| compound | symmetry | functional | remark | net magnetization [μB/atom] |
|---|---|---|---|---|
| FePdNi4 | F-43m | r2SCAN | doubtful | 1.00 |